First-principles data

DFT-r2SCAN run on Ba2Ir2Al7Cd (P2/m, no. 10) finished: Cd-site bond length averaged over the 2 nearest neighbours = 2.642 angstrom